Calculated properties

hexagonal PaRhZn (space group P6$_{3}$/mmc) by r²SCAN => formation energy -0.56 eV/atom
orthorhombic Ba$_{2}$La$_{2}$Mn$_{4}$O$_{11}$ (space group Cmmm) by r²SCAN+U => formation energy -2.82 eV/atom
cubic Li$_{2}$BaPbF$_{6}$ (space group Fm-3m) by r²SCAN => formation energy -3.28 eV/atom
tetragonal TiNbO$_{2}$ (space group P4mm) by r²SCAN => formation energy -2.46 eV/atom